Simulation summary

1. rearranged bare β-Si3N4(0001) after chlorine adsorption to a coverage of 5.3 nm⁻², surface unit cell of 1.50 nm²: r2SCAN+rVV10 (remark: a rebuilt layer, which a real surface needn't reach) mean Bader charge before modification of surface Si bonded to 1 Cl of the added atoms 3.10 e, post-modification mean Bader charge of surface Si bound to 1 added Cl 3.16 e, pre-modification average Si–N back-bond distance (bonds that remain unbroken) at surface Si sites that bind 1 added Cl 1.724 Å, mean Si–N back-bond length after modification, intact back bonds of surface Si bonded to 1 added Cl 1.733 Å
2. (101)-oriented alpha-cristobalite SiO2 with a silanol number of 4.9 OH/nm2 (all single silanols), reaction O-H* + B(NMe2)3 → O-B(NMe2)2* + HNMe2 (first ligand exchange), 1.63 nm² surface cell: r2SCAN+rVV10 length of the new boron–oxygen bond in the reaction product 1.42 Å